Relaxed structures from a DFT study of a recoiling Te atom in Sb2Te3; tetradymite structure, bonded to 3 Sb, 140-atom cell at 0 K, at r2SCAN+rVV10's lattice, 36° from pointing at a bonded neighbour, on a line that passes 1.8 Å from the Sb atom 2.4 Å ahead

They can include metastable forms, forms that only their symmetry keeps from distorting, and reference structures, such as a clean host or a free molecule. Many lattices were held, and may come from another functional. Learned potentials proposed many of the starting structures, and made any amorphous part.

A supercell after a recoil (56 Sb and 84 Te atoms), relaxed in r2SCAN:
140
Lattice="-10.7144 -8.6604 -10.3616 -6.4286 13.6091 -10.3616 8.5715 -12.3719 -10.3616" pbc="T T T"
Te -6.323 -6.209 -27.426
Te -6.39 -11.088 -24.526
Te -4.243 -14.899 -24.443
Te -8.519 -7.367 -24.434
Te -4.167 -7.416 -24.372
Te -10.631 -3.698 -24.314
Te -12.714 -0.071 -24.346
Te -6.387 -3.886 -24.076
Te -1.989 -3.86 -24.143
Sb -4.246 -12.395 -22.789
Sb -10.379 -1.117 -22.798
Sb -6.368 -8.691 -22.75
Sb -2.06 -8.728 -22.693
Sb -8.586 -5.039 -22.557
Sb -2.022 -1.296 -22.62
Sb -4.144 -5.117 -22.463
Sb -6.319 -1.413 -22.499
Te -2.22 -13.565 -20.877
Te -4.249 -17.365 -20.77
Te -8.501 -9.908 -20.826
Te -4.271 -9.899 -20.784
Te -4.241 -2.522 -20.662
Te -10.656 1.115 -20.711
Te -14.922 1.184 -20.662
Te -6.379 1.172 -20.663
Te -2.093 1.192 -20.689
Te -17.084 4.901 -20.678
Te -6.401 -6.263 -20.647
Te -2.008 -6.285 -20.602
Te -12.724 -2.522 -20.645
Te -8.561 -2.541 -20.638
Te 0.079 -2.539 -20.623
Sb -4.407 -14.796 -18.896
Sb -2.12 -18.577 -18.774
Sb -0.178 -14.735 -18.846
Sb -6.402 -11.151 -18.802
Sb -2.129 -11.102 -18.753
Sb -10.625 3.554 -18.751
Sb -6.349 3.634 -18.777
Sb -2.092 3.691 -18.784
Sb -8.54 -7.5 -18.703
Sb -4.244 -7.485 -18.71
Sb 0.166 -7.513 -18.664
Sb -10.647 -3.803 -18.653
Sb -6.392 -3.785 -18.675
Sb 2.237 -3.755 -18.691
Sb -12.786 -0.077 -18.666
Sb -8.493 -0.07 -18.697
Sb -4.226 -0.008 -18.688
Sb 0.063 -0.013 -18.714
Sb -14.941 3.684 -18.656
Sb -2.036 -3.787 -18.648
Te -2.388 -16.023 -17.177
Te -10.55 6.009 -17.16
Te -4.287 -12.414 -17.118
Te -0.088 -12.374 -17.085
Te -6.361 6.148 -17.108
Te -6.378 -8.762 -17.028
Te 2.257 -8.763 -16.973
Te -2.09 -8.719 -17.017
Te -8.497 -5.065 -16.963
Te -4.249 -5.016 -16.999
Te 0.103 -5.02 -16.971
Te -10.629 -1.312 -16.969
Te -6.353 -1.284 -16.995
Te -2.084 -1.262 -17.011
Te 2.189 -1.254 -16.991
Te -12.773 2.425 -16.989
Te -8.468 2.424 -17.023
Te -4.207 2.471 -17.034
Te 0.05 2.479 -17.047
Te 0.667 -16.079 -16.513
Te 4.322 -10.012 -14.054
Te -2.136 -6.251 -14.086
Te 2.168 -6.245 -14.132
Te -4.261 -2.482 -14.057
Te 0.007 -2.455 -14.148
Te -10.628 1.228 -14.073
Te -0.006 -10.057 -14.018
Te -8.523 -9.981 -13.995
Te -4.218 -10.03 -14.014
Te -10.661 -6.27 -14.028
Te -6.403 -6.251 -14.029
Te -8.516 -2.511 -14.041
Te -6.35 1.229 -14.03
Te -2.114 1.27 -14.05
Te -8.461 4.925 -13.978
Te -4.196 4.934 -13.999
Te 2.192 -13.772 -13.944
Te -6.329 8.587 -13.943
Sb 2.198 -3.699 -12.507
Sb 2.183 -11.255 -12.356
Sb -6.361 -11.222 -12.354
Sb -4.245 -7.474 -12.362
Sb 0.047 -7.523 -12.417
Sb 4.319 -7.473 -12.415
Sb -2.083 -3.739 -12.421
Sb 0.064 -0.003 -12.434
Sb -2.176 -11.364 -12.326
Sb 6.483 -11.211 -12.331
Sb -8.527 -7.449 -12.306
Sb -10.651 -3.756 -12.34
Sb -6.385 -3.742 -12.321
Sb -8.51 -0.038 -12.343
Sb -4.222 -0.046 -12.33
Sb -6.338 3.652 -12.313
Sb -2.058 3.705 -12.312
Sb -4.147 7.379 -12.266
Sb -6.329 11.057 -12.275
Sb -8.413 7.338 -12.185
Te 0.066 -5 -10.475
Te 4.249 -4.947 -10.513
Te -2.007 -1.248 -10.459
Te -2.08 -8.811 -10.443
Te 2.181 -8.719 -10.407
Te -8.518 -4.977 -10.383
Te -4.191 -5.015 -10.442
Te -6.385 -1.296 -10.362
Te -6.357 -8.728 -10.319
Te -8.49 2.424 -10.336
Te -4.215 2.41 -10.295
Te 0.004 2.383 -10.272
Te -6.28 6.108 -10.232
Sb -2.011 -6.307 -8.563
Sb 2.153 -6.242 -8.466
Sb 0.143 -2.526 -8.482
Sb -4.048 -2.45 -8.518
Sb -6.235 -6.359 -8.439
Sb -4.104 4.928 -8.406
Sb -6.357 1.224 -8.338
Sb -2.084 1.189 -8.33
Te -1.928 -3.765 -6.835
Te 4.293 -7.42 -6.749
Te 2.203 -3.768 -6.747
Te -4.238 -0.124 -6.668
Te 0.068 -0.131 -6.666
Te -2.068 3.597 -6.594
Te -4.185 7.371 -6.621
Te -5.225 -4.188 -6.502
Te -2.079 -1.347 -3.64
